Calculated properties

- InN3Sc2 [#47]: r2SCAN meta-GGA volume 11.9 A^3/atom